First-principles data

Within rev-vdW-DF2, Rh(cyclo[CCHCHCHCH])(cod) adsorbed on Rh(211) (cod: 1,5-cyclooctadiene) is found to have a shortest adsorbate-surface Rh-Rh bond length of 2.66 angstrom, a nearest-neighbour C_ads–Rh_surf distance of 2.08 angstrom, a nearest-neighbour H_ads–Rh_surf distance of 2.01 angstrom, a largest Rh-C bond length inside the adsorbate of 2.26 angstrom and a longest intra-adsorbate C-C bond length of 1.55 angstrom.